Computed values

According to rev-vdW-DF2, the reaction MoH2Cp2* → MoH2(Cp)* + (Cp)* on Mo(110) (remark: it probably has a faster way to split) has a Mo-C distance in the transition state (breaking bond) of 3.00 Å, a magnitude of the transition state's imaginary frequency (rigid slab) of 76 cm-1, a net Bader charge on the adsorbate in the transition state of -1.45 e and a zero-point correction to the forward barrier of -0.01 eV.